Computed values

Crystal & System & Method & Remark & ⁷¹Ga NMR quadrupolar coupling parameter C_Q [MHz] \\
\hline
amorphous InGaZnO$_{4}$ generated with a cooling rate of 3 K/ps & Ga atom (bonded to 5 O at 1.86 to 2.29 Å), pristine, quenched model 1 & r²SCAN with semicore states & such values missed their lab check; a learned potential made the glass & 14.1 \\